First-principles data

Sr2GeO4 (P21/c) by r²SCAN with independent particles and HSE06's gap, at long wavelengths -> independent-particle birefringence Δn in the long-wavelength limit 0.024, long-wavelength refractive index (IPA) 1.76
BaSrY4O8 (Pmc21, no. 26) by HSE06 -> total magnetic moment per atom 0.00 μ_B/atom
Li2GeS3 (Cmc21), (310) surface by r2SCAN -> surface formation energy 0.41 J/m^2
monoclinic Dy2O3 (C2/m) by r²SCAN+rVV10 (remark: 4f moments left out) -> total magnetic moment per atom 0.00 μ_B/atom